First-principles data

Crystal; Case; Theory; Remark; ΔG_RC relative to isolated reactants (T = 25 °C) [kJ/mol]; Gibbs energy of the transition state relative to the separated reactants (2 Si-Cl bonds form, Si-Si breaks and Cl-Cl breaks, 25 °C) [kJ/mol]; Relative Gibbs energy of the post-reaction complex (25 °C, separated reactants as zero) [kJ/mol]
oxidative attack of Cl2 on the Si–Si bond of Si(SiH3)(OH)2–SiH3 (a cluster representing silicon) in water; microsolvated by 3 additional waters, 1 mol/L etchant, concerted oxidation; DLPNO-CCSD(T)/CBS//B3LYP-D4 plus ωB97M-V/SMD solvation; this method missed its lab check; 14.7; 70.3; -401.7